* Al3Ir (space group P63/mmc, no. 194): PBEsol on rescaled r2SCAN geometries (remark: not checked against measurements) area-normalised bulk conductance in the ballistic limit ([1-100] direction, 300 K) 0.264 ×10¹⁵ S/m²
* hafnium mononitride (space group Fm-3m, no. 225): RPBE on rescaled r2SCAN geometries (remark: not checked against measurements) area-normalised bulk conductance in the ballistic limit ([111] direction, 300 K) 1.16 ×10¹⁵ S/m²
* tantalum mononitride (space group Fm-3m, no. 225): PBEsol on rescaled r2SCAN geometries (remark: not checked against measurements) area-normalised bulk conductance in the ballistic limit ([100] direction, 300 K) 1.50 ×10¹⁵ S/m²
* TaC (space group Fm-3m): PBEsol on rescaled r2SCAN geometries (remark: not checked against measurements) area-normalised bulk conductance in the ballistic limit ([1-10] direction, 300 K) 1.08 ×10¹⁵ S/m²
* Al2Sc (space group Fd-3m): RPBE on rescaled r2SCAN geometries (remark: not checked against measurements) area-normalised bulk conductance in the ballistic limit ([011] direction, 300 K) 0.533 ×10¹⁵ S/m²
* Nb3Al (space group Pm-3n): PBEsol on rescaled r2SCAN geometries (remark: not checked against measurements) area-normalised bulk conductance in the ballistic limit ([100] direction, 300 K) 0.967 ×10¹⁵ S/m²